Calculated properties

1. Ne (space group Fm-3m): HSE06+D3 (remark: doubtful: two programs disagree under rVV10) cell volume per atom 18.1 Å³/atom
2. LiCa2RuO6 (space group I4/m), uniaxially strained by +1.6% along [110]: r2SCAN meta-GGA cell volume per atom 11.1 Å³/atom
3. Ga2S2Te (space group I41md), ε_biax = -3% in the (110) plane: r2SCAN meta-GGA cell volume per atom 24.9 Å³/atom
4. CTe2 (space group P42/mnm): HSE06+D3 cell volume per atom 40.4 Å³/atom
5. MnGa4 (space group Im-3m), ε_biax = +2% in the (110) plane: DFT-LDA (remark: not the ground state) cell volume per atom 16.7 Å³/atom
6. SrCaAu2In2 (space group P-3m1): DFT (PBEsol) cell volume per atom 24.8 Å³/atom
7. Rb3SbF6 (space group R3), -2% biaxial strain in the (0001) plane: r2SCAN meta-GGA cell volume per atom 20.0 Å³/atom
8. HfNbMnFe (space group F-43m): r2SCAN meta-GGA cell volume per atom 14.6 Å³/atom
9. Mg4RuCu3 (space group P4/mmm): PET-OMat-S (machine-learned potential) cell volume per atom 15.5 Å³/atom
10. ScCo2C (space group P6222), 5 GPa: PET-MAD-S 1.6 (machine-learned potential) cell volume per atom 10.9 Å³/atom
11. Fe2In3 (space group P-3m1): DFT (PBEsol) cell volume per atom 18.3 Å³/atom
12. FeNi2Te4 (space group C2/m): DFT (PBEsol) cell volume per atom 19.2 Å³/atom
13. Nb5Al3C (space group P63/mcm): SevenNet-0 (machine-learned potential) cell volume per atom 16.0 Å³/atom
14. C4H16Cl6N2Pt (space group Immm): MACE-MPA-0+D3(BJ) (machine-learned potential) cell volume per atom 13.6 Å³/atom
15. Zr4NiPt3Ge4 (space group Pm), uniaxially strained by +3% along [010]: DFT (PBEsol) cell volume per atom 16.6 Å³/atom
16. Zr2TiRh3 (space group Immm): DFT (PBEsol) cell volume per atom 16.6 Å³/atom